Calculated properties

Ru-Pt-Ni compound Ru6PtNi2 [P-3m1], at 1.5 GPa; HSE06; computed band gap: 0.0 eV
Bi3Se4 (bismuth selenide) [R-3m], -3% biaxial strain in the (0001) plane; LDA (remark: doubtful); energy relative to the unstrained cell: 10.38 meV/atom
Li2O6SiW [R3]; HSE06; computed band gap: 4.6 eV
chromium selenide bromide (CrSeBr) [C2/m], spins up-up-down; HSE06; computed band gap: 2.0 eV
V-Pd compound VPd3 [P63/mmc], +1.5% biaxial strain in the (0001) plane, other dimensions held; r2SCAN; net magnetic moment: 0.4 μB per atom
MgNbRuAl [F-43m]; HSE06; volume: 15 Å³ per atom
Sr4Hf3RuO12 (strontium hafnium ruthenium oxide) [P4/mmm], on the lattice of Ba4Hf3RuO12; r2SCAN; mean distance to the nearest neighbour: 2.217 Å; mean distance from the Sr site to its 12 nearest neighbours: 2.921 Å
Pu-Al compound PuAl [P4/mmm]; TM (remark: doubtful: it includes the strain energy of another functional's geometry); formation energy: -0.4 eV per atom
In2ZrSe3 (indium zirconium selenide) [P21/m], +2.4% biaxial strain in the (010) plane; r²SCAN+rVV10; computed band gap: 0.3 eV
Ag7Zr6F31 [R-3], -0.5% uniaxial strain along [11-20]; HSE06; mean electron effective mass: 0.72 electron masses
Fe-Ga-Sn compound FeGaSn [Pmmm]; PBEsol (remark: not the ground state; doubtful); density of states within about 0.2 eV of the Fermi level: 0.784 states/eV per atom; mean Fermi velocity: 3.993 10⁵ m/s
Ir2Rh4Al3Ga3 [Pmmm], +0.8% uniaxial strain along [100]; HSE12; volume: 13 Å³ per atom